tetragonal TaVO$_{4}$ in I-4m2 (-2% biaxial strain in the (110) plane) was studied in DFT-PBEsol, where its strain normal to the (110) plane equals 2.150 %.